| crystal | case | method | remark | quadrupole coupling C_Q of ¹⁷O [MHz] | field-gradient asymmetry η |
|---|---|---|---|---|---|
| amorphous phase of In-Ga-Zn-O with 4:1:1 cation stoichiometry | O atom (bonded to 3 In; 3.06 Å from the defect) at an O vacancy holding one H (charge +1; as H on metal; the missing O was bonded to 3 In and 1 Ga; nearest metals In at 2.2 Å, In at 2.2 Å, In at 2.3 Å, Ga at 2.4 Å and In at 3.1 Å) | r2SCAN meta-GGA | such values missed their lab check; a learned potential made the glass | 5.72 | 0.47 |